DFT results

[RPBE//r2SCAN+rVV10] stepped silicon (001)-(2×1) surface, rebonded SB edge structure, all other surface sites capped by H, reaction GeH4(g) → GeH3* + H* (dissociative adsorption) at the two atoms of the upper terrace's last dimer (bare Si and bare Si), 4.73 nm² surface cell (remark: r2SCAN+rVV10 missed its lab check on barriers): activation energy from the adsorbed state = 0.28 eV, apparent barrier referenced to separated reactants = 0.34 eV, reverse reaction barrier = 2.26 eV, overall barrier height, largest energy difference between any state and a later, higher one = 0.34 eV
[ωB97M-V//r2SCAN+rVV10] methylated amorphous SiO2 with 2.8 Si-CH3/nm² and 1.4 OH/nm² (model of SiOCH), reaction OH* + OctSH → C8H17S* + H2O (OctSH = 1-octanethiol), 2.90 nm² supercell (remark: r2SCAN+rVV10 missed its lab check on barriers; one patch of a glass that a learned potential made; the slab may have a lower form): activation barrier from the adsorbed state = 1.67 eV, transition-state energy referenced to the reactants at infinite separation = 0.75 eV